Computed values

strontium-doped ZrO$_{2}$ in the polar Pca2_1 phase, Sr on 3.12% of cation sites with compensating V_O on 1.56% of O sites, (001) film at +3% biaxial strain, one quasi-random Zr31SrO63 cell, single domain, axis 1 the long one and 3 along the polarization as counted from fluorite by DFT-LDA (remark: not checked against measurements) -> elastic constant C11 229 GPa, elastic constant C22 329 GPa, elastic constant C33 311 GPa, elastic constant C23 100 GPa, elastic constant C13 74 GPa, elastic constant C12 59 GPa
polar orthorhombic (Pca21) ZrO$_{2}$ with C on 3.12% of the cation sites, stress-free, one quasi-random Zr31CO64 cell, single domain, axis 1 the long one and 3 along the polarization as counted from fluorite by DFT-LDA (remark: not checked against measurements) -> elastic constant C11 381 GPa, elastic constant C22 374 GPa, elastic constant C33 372 GPa, elastic constant C23 131 GPa, elastic constant C13 128 GPa, elastic constant C12 154 GPa
nickel-doped HfO$_{2}$ in the polar Pca2_1 phase, Ni on 9.38% of cation sites with compensating V_O on 4.69% of O sites, stress-free, one quasi-random Hf29Ni3O61 cell, single domain, axis 1 the long one and 3 along the polarization as counted from fluorite by GGA-PBEsol (remark: not checked against measurements; the gap is narrow, which makes responses unsure) -> elastic constant C11 337 GPa, elastic constant C22 340 GPa, elastic constant C33 344 GPa, elastic constant C23 117 GPa, elastic constant C13 112 GPa, elastic constant C12 135 GPa
aluminum-doped Hf$_{0.5}$Zr$_{0.5}$O$_{2}$ in the polar Pca2_1 phase, Al on 6.25% of cation sites with compensating V_O on 1.56% of O sites, (111) film at -1% biaxial strain, one quasi-random Hf15Zr15Al2O63 cell, single domain, axis 1 the long one and 3 along the polarization as counted from fluorite by r2SCAN+rVV10 (remark: not checked against measurements) -> elastic constant C11 356 GPa, elastic constant C22 403 GPa, elastic constant C33 401 GPa, elastic constant C23 134 GPa, elastic constant C13 110 GPa, elastic constant C12 140 GPa
Ga and Lu co-doped wurtzite AlN (4.17% and 4.17% of cation sites, respectively), stress-free, one quasi-random Al44Ga2Lu2N48 cell, single domain by HSE (remark: not checked against measurements) -> elastic constant C11 382 GPa, elastic constant C12 141 GPa, elastic constant C13 114 GPa, elastic constant C33 356 GPa, elastic constant C44 115 GPa
oxygen-deficient, strontium-doped ZrO$_{2}$ in the polar Pca21 structure (compensating vacancies on 3.12% of O sites, dopants on 6.25% of cation sites and filling adjacent cation layers one by one along the c axis), stress-free, Zr30Sr2O62 cell, single domain, axis 1 the long one and 3 along the polarization as counted from fluorite by GGA-PBEsol (remark: not checked against measurements) -> elastic constant C11 336 GPa, elastic constant C22 336 GPa, elastic constant C33 351 GPa, elastic constant C23 121 GPa, elastic constant C13 115 GPa, elastic constant C12 143 GPa
scandium-doped Hf$_{0.75}$Zr$_{0.25}$O$_{2}$ in the polar Pca2_1 phase, Sc on 6.25% of cation sites with compensating V_O on 1.56% of O sites, stress-free, one quasi-random Hf23Zr7Sc2O63 cell, single domain, axis 1 the long one and 3 along the polarization as counted from fluorite by r2SCAN+rVV10 (remark: not checked against measurements) -> elastic constant C11 390 GPa, elastic constant C22 400 GPa, elastic constant C33 399 GPa, elastic constant C23 132 GPa, elastic constant C13 118 GPa, elastic constant C12 153 GPa
polar orthorhombic (Pca21) HfO2 with N on 3.12% of the anion sites and F on 3.12% of the anion sites, stress-free, Hf32O60N2F2 cell, single domain, axis 1 the long one and 3 along the polarization as counted from fluorite by GGA-PBEsol (remark: not checked against measurements) -> elastic constant C11 393 GPa, elastic constant C22 398 GPa, elastic constant C33 398 GPa, elastic constant C23 135 GPa, elastic constant C13 119 GPa, elastic constant C12 152 GPa
wurtzite-type AlN with boron on 16.7% of the cation sites, filling adjoining basal planes sequentially, stress-free, Al40B8N48 cell, single domain by GGA-PBEsol (remark: not checked against measurements) -> elastic constant C11 345 GPa, elastic constant C12 120 GPa, elastic constant C13 110 GPa, elastic constant C33 369 GPa, elastic constant C44 108 GPa
polar orthorhombic (Pca21) Hf0.5Zr0.5O2 with Ca on 3.12% of the cation sites, compensating vacancies on 1.56% of the O sites and uncompensated vacancies on 3.12% of the O sites, stress-free, one quasi-random Zr16Hf15CaO61 cell, single domain, axis 1 the long one and 3 along the polarization as counted from fluorite by r2SCAN+rVV10 (remark: not checked against measurements) -> elastic constant C11 377 GPa, elastic constant C22 386 GPa, elastic constant C33 380 GPa, elastic constant C23 129 GPa, elastic constant C13 118 GPa, elastic constant C12 148 GPa
Al,W-codoped polar orthorhombic ZrO$_{2}$ (Pca2₁) with 6.25% Al and 3.12% W on the cation sites, stress-free, one quasi-random Zr29Al2WO64 cell, single domain, axis 1 the long one and 3 along the polarization as counted from fluorite by HSE (remark: not checked against measurements) -> elastic constant C11 247 GPa, elastic constant C22 377 GPa, elastic constant C33 379 GPa, elastic constant C23 127 GPa, elastic constant C13 66 GPa, elastic constant C12 100 GPa
beryllium-doped Hf$_{0.5}$Zr$_{0.5}$O$_{2}$ in the polar Pca2_1 phase, Be on 9.38% of cation sites with compensating V_O on 4.69% of O sites, stress-free, one quasi-random Zr15Hf14Be3O61 cell, single domain, axis 1 the long one and 3 along the polarization as counted from fluorite by HSE (remark: not checked against measurements) -> elastic constant C11 317 GPa, elastic constant C22 338 GPa, elastic constant C33 354 GPa, elastic constant C23 119 GPa, elastic constant C13 108 GPa, elastic constant C12 126 GPa